Interstitial argon (Ar(i)) diffusion in GaN (q = 0) was studied in HSE06, where its migration barrier in the (0 0 1) plane equals 1.17 eV.
Interstitial silver (Ag(i)) diffusion in rhombohedral LaAlO3 (q = +1) was studied in CCSD(T) embedded in RPA+ (remark: this method missed its lab check), where its 3D migration barrier equals 1.40 eV.